cubic Cs2NaTlF6 (space group Fm-3m, no. 225) was studied in r2SCAN, where its stiffness coefficient c11 equals 68.3 GPa, its stiffness coefficient c12 equals 25.0 GPa and its stiffness coefficient c44 equals 20.7 GPa.
Within r2SCAN, hexagonal GdH3 (space group P-3c1, no. 165) is found to have a stiffness coefficient c11 of 185 GPa, a stiffness coefficient c12 of 51.4 GPa, a stiffness coefficient c13 of 17.0 GPa, a stiffness coefficient c33 of 169 GPa, a stiffness coefficient c44 of 36.9 GPa and a stiffness coefficient c14 of -1.0 GPa.
Within r2SCAN, CuBSeS (space group Cc) is found to have a stiffness coefficient c46 of -1.6 GPa.
triclinic Sr2InS4 (space group P-1, no. 2) was studied in r2SCAN+rVV10, where its stiffness coefficient c11 equals 78.1 GPa, its stiffness coefficient c12 equals 22.7 GPa, its stiffness coefficient c13 equals 24.3 GPa, its stiffness coefficient c22 equals 60.2 GPa, its stiffness coefficient c23 equals 38.3 GPa and its stiffness coefficient c33 equals 66.1 GPa.
monoclinic ScTaO4 (space group C2/c, no. 15) was studied in r2SCAN, where its stiffness coefficient c11 equals 349 GPa, its stiffness coefficient c12 equals 98.3 GPa, its stiffness coefficient c13 equals 201 GPa, its stiffness coefficient c22 equals 226 GPa, its stiffness coefficient c23 equals 82.8 GPa and its stiffness coefficient c33 equals 306 GPa.
orthorhombic Sc4PdAu3 (space group Pmmm, no. 47) was studied in r2SCAN, where its stiffness coefficient c11 equals 155 GPa, its stiffness coefficient c12 equals 99.0 GPa, its stiffness coefficient c13 equals 98.3 GPa, its stiffness coefficient c22 equals 176 GPa, its stiffness coefficient c23 equals 77.9 GPa and its stiffness coefficient c33 equals 177 GPa.
Within r2SCAN+U, NaFeF3 (space group Pnma) is found to have a stiffness coefficient c44 of 16.9 GPa, a stiffness coefficient c55 of 36.6 GPa and a stiffness coefficient c66 of 22.1 GPa.
triclinic Ca3Fe2Mo2O12 (space group P1, no. 1) was studied in r2SCAN+U, where its stiffness coefficient c44 equals 87.3 GPa, its stiffness coefficient c55 equals 77.7 GPa, its stiffness coefficient c66 equals 75.3 GPa, its stiffness coefficient c14 equals 2.9 GPa, its stiffness coefficient c15 equals -3.4 GPa and its stiffness coefficient c16 equals 1.7 GPa.
rhombohedral Sm2Co15Ga2 (space group R-3m, no. 166) was studied in r2SCAN, where its stiffness coefficient c11 equals 254 GPa, its stiffness coefficient c12 equals 122 GPa, its stiffness coefficient c13 equals 97.4 GPa, its stiffness coefficient c33 equals 271 GPa, its stiffness coefficient c44 equals 41.0 GPa and its stiffness coefficient c14 equals -9.3 GPa.
Within r2SCAN, tetragonal Pt9Ga2Sb (space group P4/mmm, no. 123) is found to have a stiffness coefficient c11 of 306 GPa, a stiffness coefficient c12 of 193 GPa, a stiffness coefficient c13 of 192 GPa, a stiffness coefficient c33 of 302 GPa, a stiffness coefficient c44 of 72.8 GPa and a stiffness coefficient c66 of 73.2 GPa.
tetragonal Rh3PdPt4 (space group I4/mmm, no. 139) was studied in r2SCAN, where its stiffness coefficient c11 equals 324 GPa, its stiffness coefficient c12 equals 183 GPa, its stiffness coefficient c13 equals 181 GPa, its stiffness coefficient c33 equals 317 GPa, its stiffness coefficient c44 equals 114 GPa and its stiffness coefficient c66 equals 128 GPa.
Ca2AlSi3 (space group Imm2) was studied in r2SCAN, where its stiffness coefficient c11 equals 53.2 GPa, its stiffness coefficient c12 equals 46.6 GPa, its stiffness coefficient c13 equals 47.1 GPa, its stiffness coefficient c22 equals 119 GPa, its stiffness coefficient c23 equals 34.5 GPa and its stiffness coefficient c33 equals 177 GPa.